Simulation summary

An ordered monolayer of the phosphonic acid C7H9O3P (R-PO(OH)2 → RPO3H* + ½ H2, R = benzyl) on bare Mo(110) substrate (4.09 × 10¹⁴ molecules/cm², 2 per cell) was studied in optB88-vdW on rev-vdW-DF2 geometries (remark: not checked against measurements; noisy by about 0.05 eV), where its work function of the uncoated surface equals 4.85 eV.
Within rev-vdW-DF2, an ordered monolayer of the amine C18H39N (R-NH2 → RNH2*, R = octadecyl) on bare Ti(0001) substrate (5.39 × 10¹⁴ molecules/cm², 2 per cell) (remark: not checked against measurements; r2SCAN+rVV10's magnetism here may be an artefact) is found to have a work function of the uncoated surface of 4.55 eV.